1. indium(I) selenide (#42), at 4.5 GPa: PET-OMat-S (machine-learned potential) (remark: doubtful: it relaxed to a cell whose proportions differ from the given one's by over 8%) atomic volume 24.9 Å3/atom
2. Y6ScInN8 (#12), -1% biaxial strain in the (001) plane: r2SCAN meta-GGA atomic volume 13.8 Å3/atom
3. Ta5W3 (#229): HSE06 hybrid DFT (remark: without LO-TO splitting) ω_max(Γ) 196 cm^-1
4. CdHgZn2Te4 (Pm), -2.4% biaxial strain in the (001) plane: HSE06 hybrid DFT atomic volume 31.2 Å3/atom
5. Zr4N2SbS (#187): WC D(E) averaged from about 0.2 eV below to about 0.2 eV above E_F 0.367 states/eV per atom
6. V3WGe8 (#71): PET-OMat-S (machine-learned potential) atomic volume 15.1 Å3/atom
7. ytterbium(II) iodide (#62): DFT (PBEsol) volumetric mass density 6.563 g/cc, mean nearest-neighbour (NN) spacing 3.126 angstrom, avg. NN distance at the Yb site (7 neighbors) 3.182 angstrom; vs experiment: YbI2 (hexagonal, P-3m1): density 5.8 g/cm³
8. KRuO3 (#221): DFT (PBEsol) formation energy -1.28 eV/atom
9. RbLiSe (P4/nmm), +1.2% uniaxial strain along [100]: r²SCAN+D3(BJ) atomic volume 26.0 Å3/atom
10. rock-salt MgS (Fm-3m): DFT-LDA (remark: doubtful: it includes the strain energy of another functional's geometry) relative energy E_rel (reference: P3m1 structure) -134.4 meV atom⁻¹
11. La5As4Bi (#139), -1% uniaxial strain along [110]: v2-sregTM reflectance at 589 nm 33.84 %, refractive index at a wavelength of 589 nm 3.096, k (589 nm) 1.393, refractive index at a wavelength of 193 nm 1.405, k (193 nm) 2.088
12. Pd6AuCu (#123), -1.2% uniaxial strain along [001]: r2SCAN meta-GGA total energy per atom referenced to zero strain 0.638 meV atom⁻¹, uniaxial tensile stress (negative in compression) -0.986 GPa
13. WNi3 (#223): r2SCAN meta-GGA formation energy -0.02 eV/atom
14. MnFe3In4 (#123): DFT (PBEsol) C12 70.64 GPa, C13 92.49 GPa, C33 103.9 GPa, C44 65.91 GPa, isotropic Poisson ratio (VRH) 0.338, polycrystalline longitudinal sound velocity 4.147 km/s
15. Lu4AlSiNO8 (#14): DFT (PBEsol) elastic-constant Debye temperature T_D 419.4 K
16. C20H10N4S2 (#2), at 1 GPa: rVV10 (remark: without LO-TO splitting) ω_max(Γ) 3153 cm^-1
17. Rb2TiWN4 (I-4), +2% biaxial strain in the (001) plane, other dimensions held: LAK hole effective mass (harmonic mean over directions) 0.710 mₑ
18. InCuSnS3 (#40): r2SCAN meta-GGA lattice parameter a 10.41 angstrom, b 12.28 angstrom, length of lattice vector c 3.926 angstrom, volumetric mass density 5.208 g/cc, mean nearest-neighbour (NN) spacing 2.399 angstrom
19. CrTe5 (#63): M06-SX (remark: doubtful: the k-mesh, or the interpolation on it, may be too coarse) magnetization M 0.38 Bohr magnetons per atom
20. Ba5Se4Te (#87), on the lattice of Sr5Se4Te: PET-OMat-S (machine-learned potential) C44 10.01 GPa, isotropic Poisson ratio (VRH) 0.335, polycrystalline longitudinal sound velocity 4.158 km/s, isotropic aggregate V_S 2.073 km/s, elastic-constant Debye temperature T_D 216.6 K
21. CdRhCl6 (#148): r2SCAN meta-GGA formation energy -0.84 eV/atom
22. fcc argon: HSE06+D3 isotropic Poisson ratio (VRH) 0.290; vs experiment: Poisson's ratio 0.25 (solid, 0 K, sonic)
23. Sr3MnBi2O9 (P-3m1): PBEsol+DMFT max. long-lived d moment (PM state) 3.248 Bohr magnetons, instantaneous d-shell moment (maximum over sites) 3.438 Bohr magnetons
24. RuAuCu4 (#47): DFT (PBEsol) D(E) averaged from about 0.2 eV below to about 0.2 eV above E_F 0.647 states/eV per atom